{"compound": "NdReGe", "space_group": "P4/nmm", "method": "r2SCAN meta-GGA", "net magnetic moment [μB per atom]": 1.10}
{"compound": "MnCuCo4Sn2", "space_group": "P4/mmm", "system": "superlattice period 2 + 2", "method": "HSE03", "remark": "doubtful: it relaxed to a cell whose proportions differ from the given one's by over 8%", "net magnetic moment [μB per atom]": 1.34}
{"compound": "PrCuO3", "space_group": "R-3c", "method": "GGA-PBEsol", "net magnetic moment [μB per atom]": 0.30}
{"compound": "TaCo2", "space_group": "Fd-3m", "method": "HISS", "net magnetic moment [μB per atom]": 0.82}
{"compound": "Ni3Cu", "space_group": "C2/m", "method": "GGA-PBEsol", "net magnetic moment [μB per atom]": 0.37}
{"compound": "Zr2Mn2Zn6CuHg", "space_group": "R3m", "system": "superlattice period 1 + 1", "method": "HSE06 hybrid DFT", "net magnetic moment [μB per atom]": 0.27}
{"compound": "TaFe2Ni2Zn", "space_group": "Imm2", "system": "superlattice period 1 + 1", "method": "HISS", "net magnetic moment [μB per atom]": 1.08}
{"compound": "Hf2Ti2Te3Se3", "space_group": "P-1", "system": "superlattice period 2 + 2", "method": "HSE06 hybrid DFT", "net magnetic moment [μB per atom]": 0.21}
{"compound": "Y2Co3Ru3Ni4", "space_group": "P6/mmm", "system": "1 + 1 superlattice", "method": "MS-B86bl", "net magnetic moment [μB per atom]": 0.49}
{"compound": "Fe2Pd3Au", "space_group": "Cmmm", "method": "GGA-PBEsol", "net magnetic moment [μB per atom]": 1.18}
{"compound": "ZnCoPd6", "space_group": "P-6m2", "system": "superlattice period 1 + 1", "method": "HSE06 hybrid DFT", "net magnetic moment [μB per atom]": 0.42}
{"compound": "FePtNi2", "space_group": "I-4m2", "method": "GGA-PBEsol", "net magnetic moment [μB per atom]": 1.09}
{"compound": "MnCoFe2", "space_group": "P4/mmm", "system": "superlattice period 1 + 1", "method": "DFT-LDA", "net magnetic moment [μB per atom]": 1.73}
{"compound": "Cs2MoBr6", "space_group": "P-3m1", "method": "HSE06 hybrid DFT", "net magnetic moment [μB per atom]": 0.22}
{"compound": "NiAuAg2", "space_group": "R3m", "method": "DFT-LDA", "net magnetic moment [μB per atom]": 0.04}
{"compound": "A-gadolinia", "method": "MVS", "net magnetic moment [μB per atom]": 2.80}
{"compound": "Co6AlGa", "space_group": "P4/mmm", "system": "superlattice period 1 + 1", "method": "GGA-PBEsol", "net magnetic moment [μB per atom]": 0.92}
{"compound": "Co4Mn2GaSi", "space_group": "P4/mmm", "system": "1 + 1 superlattice", "method": "DFT-LDA", "net magnetic moment [μB per atom]": 1.13}
{"compound": "MgNbCo2", "space_group": "Fm-3m", "method": "HSE03", "net magnetic moment [μB per atom]": 0.69}
{"compound": "Sc3Ru2Fe", "space_group": "P4/mmm", "method": "r2SCAN meta-GGA", "net magnetic moment [μB per atom]": 0.30}
{"compound": "half-Heusler TmPdSb", "method": "HSE06 hybrid DFT", "remark": "doubtful: the run may have ended in a false, metastable or unconverged electronic or spin state", "net magnetic moment [μB per atom]": 0.61}
{"compound": "Mn2AlGa", "space_group": "P4/mmm", "method": "rVV10", "net magnetic moment [μB per atom]": 1.16}
{"compound": "ZrNbFe", "space_group": "P4/mmm", "system": "superlattice period 1 + 1", "method": "PBEsol+SOC", "net magnetic moment [μB per atom]": 0.09}
{"compound": "FeCoSi", "space_group": "Pnma", "method": "optPBE-vdW", "net magnetic moment [μB per atom]": 0.73}